Computed values

- rhombohedral Ni₅Sr₆O₁₅ (R32, No. 155), temp. 600 K: r2SCAN+U lattice thermal conductivity κL 1.5 W/mK, κ_lat without phonon-isotope scattering 1.5 W/mK, lattice thermal conductivity of a polycrystal with 100 nm grains 1.4 W/mK, lattice thermal diffusivity 0.48 mm²/s, constant-volume heat capacity 3.12 MJ/(m³ K), Cv-weighted anharmonic phonon linewidth as % of frequency 7.8
- RbCdCl3 (Pnma), at 300 K: r2SCAN+rVV10 lattice thermal conductivity κL 0.90 W/mK, κ_lat without phonon-isotope scattering 0.90 W/mK, lattice thermal conductivity of a polycrystal with 100 nm grains 0.77 W/mK, lattice thermal diffusivity 0.60 mm²/s, constant-volume heat capacity 1.50 MJ/(m³ K), Cv-weighted anharmonic phonon linewidth as % of frequency 5.6
- Sr2MnN3 (Cmce), at 300 K: r2SCAN lattice thermal conductivity along the a axis 4.1 W/mK, lattice thermal conductivity along the b axis 3.2 W/mK, κph ∥ c 3.7 W/mK
- tetragonal Sn₂RuNiTa₂ (I4̄2d, No. 122), temp. 600 K: r2SCAN lattice thermal conductivity along the a axis 6.4 W/mK, lattice thermal conductivity along the b axis 6.4 W/mK, κph ∥ c 5.9 W/mK
- orthorhombic Dy₂SrO₄ (Pnma, No. 62), temp. 300 K: r2SCAN lattice thermal conductivity κL 4.5 W/mK, κ_lat without phonon-isotope scattering 4.5 W/mK, lattice thermal conductivity of a polycrystal with 100 nm grains 3.2 W/mK, lattice thermal diffusivity 1.9 mm²/s, constant-volume heat capacity 2.40 MJ/(m³ K), Cv-weighted anharmonic phonon linewidth as % of frequency 2.7
- orthorhombic Nb₂CaO₄ (Pbcm, No. 57), temp. 300 K: r2SCAN lattice thermal conductivity κL 26 W/mK, κ_lat without phonon-isotope scattering 27 W/mK, lattice thermal conductivity of a polycrystal with 100 nm grains 14 W/mK, lattice thermal diffusivity 10 mm²/s, constant-volume heat capacity 2.48 MJ/(m³ K), Cv-weighted anharmonic phonon linewidth as % of frequency 0.55
- ZnGaAlSe4 (I-4), at 300 K: r2SCAN lattice thermal conductivity along the a axis 8.8 W/mK, lattice thermal conductivity along the b axis 8.8 W/mK, κph ∥ c 11 W/mK
- MgMn2O4 (I41/amd), at 300 K: r2SCAN+U lattice thermal conductivity κL 21 W/mK, κ_lat without phonon-isotope scattering 21 W/mK, lattice thermal conductivity of a polycrystal with 100 nm grains 11 W/mK, lattice thermal diffusivity 7.3 mm²/s, constant-volume heat capacity 2.83 MJ/(m³ K), Cv-weighted anharmonic phonon linewidth as % of frequency 1.0
- trigonal AlGeSe₃ (P3̄1m, No. 162), temp. 300 K: r2SCAN+rVV10 lattice thermal conductivity κL 6.4 W/mK, κ_lat without phonon-isotope scattering 6.5 W/mK, lattice thermal conductivity of a polycrystal with 100 nm grains 3.7 W/mK, lattice thermal diffusivity 3.9 mm²/s, constant-volume heat capacity 1.64 MJ/(m³ K), Cv-weighted anharmonic phonon linewidth as % of frequency 2.1
- orthorhombic SnMgBa₂S₅ (Cmc2₁, No. 36), temp. 300 K: r2SCAN+rVV10 lattice thermal conductivity κL 1.0 W/mK, κ_lat without phonon-isotope scattering 1.0 W/mK, lattice thermal conductivity of a polycrystal with 100 nm grains 0.87 W/mK, lattice thermal diffusivity 0.69 mm²/s, constant-volume heat capacity 1.48 MJ/(m³ K), Cv-weighted anharmonic phonon linewidth as % of frequency 4.2
- orthorhombic TmPS (Pnma, No. 62), temp. 300 K: r2SCAN lattice thermal conductivity κL 6.4 W/mK, κ_lat without phonon-isotope scattering 6.4 W/mK, lattice thermal conductivity of a polycrystal with 100 nm grains 4.5 W/mK, lattice thermal diffusivity 3.2 mm²/s, constant-volume heat capacity 1.96 MJ/(m³ K), Cv-weighted anharmonic phonon linewidth as % of frequency 0.94
- orthorhombic PrScO₃ (praseodymium scandate) (Pnma, No. 62), temp. 300 K: r2SCAN lattice thermal conductivity along the a axis 5.1 W/mK, lattice thermal conductivity along the b axis 5.6 W/mK, κph ∥ c 6.0 W/mK
- CdSiN2 (I-42d), at 600 K: r2SCAN lattice thermal conductivity along the a axis 11 W/mK, lattice thermal conductivity along the b axis 11 W/mK, κph ∥ c 10 W/mK
- monoclinic InMgAgSe₃ (Cm, No. 8), temp. 300 K: r2SCAN+rVV10 lattice thermal conductivity κL 1.1 W/mK, κ_lat without phonon-isotope scattering 1.1 W/mK, lattice thermal conductivity of a polycrystal with 100 nm grains 0.83 W/mK, lattice thermal diffusivity 0.76 mm²/s, constant-volume heat capacity 1.45 MJ/(m³ K), Cv-weighted anharmonic phonon linewidth as % of frequency 4.8
- SrMgGe (P4/nmm), at 600 K: r2SCAN lattice thermal conductivity κL 2.2 W/mK, κ_lat without phonon-isotope scattering 2.2 W/mK, lattice thermal conductivity of a polycrystal with 100 nm grains 1.9 W/mK, lattice thermal diffusivity 1.4 mm²/s, constant-volume heat capacity 1.56 MJ/(m³ K), Cv-weighted anharmonic phonon linewidth as % of frequency 2.9
- CaFeO2 (P-421m), at 300 K: r2SCAN+U lattice thermal conductivity κL 8.7 W/mK, κ_lat without phonon-isotope scattering 8.7 W/mK, lattice thermal conductivity of a polycrystal with 100 nm grains 6.0 W/mK, lattice thermal diffusivity 3.2 mm²/s, constant-volume heat capacity 2.69 MJ/(m³ K), Cv-weighted anharmonic phonon linewidth as % of frequency 2.5